Calculated properties

Q: What does r2SCAN+rVV10 give for a neutral vacancy on the Zr sublattice (next to 6 S) in Zr₂Pt₃S₅Se₅ in P3m1 (45 atoms per supercell)?
A: The calculated ε(lowest unoccupied) − ε(highest occupied) is 0.000 eV.

Task: estimate the HSE12 result for a (110) slab of Co₄Ga₃Ge in P4/mmm (10.0 Å slab).
Answer: calculated band gap 0.0 eV

Q: What does MACE-MPA-0+D3(BJ) (machine-learned potential) give for a nanosheet of YSiTe₃ in P-31m (N = 3 layers)?
A: The cleaving energy is 0.4 J/m2.

Task: estimate the PBEsol result for K₂VBr₆ in C2/m.
Answer: calculated band gap 0.0 eV

Q: What does SCAN+rVV10 give for a (100) slab of Rh₃Sn₄ in C2/m (18.8 Å slab)?
A: The workfunction is 4.3 eV.

Task: estimate the SG4 result for Hf substituting for La (site 2 of 2) in La₆P₅S in C2/m (sublattice concentration 1/18) (remark: doubtful).
Answer: DOS near EF (about ±0.4 eV) 0.253 states/eV per atom

Task: estimate the HSE06 result for In5Ga2P5As2 in Imm2.
Answer: calculated largest Eg near the Fermi energy 1.123 eV and calculated ε(lowest unoccupied) − ε(highest occupied) 1.123 eV

Q: What does r²SCAN give for BaMnGa₃ in P4/mmm?
A: The highest spin moment of any atom is 2.632 μB.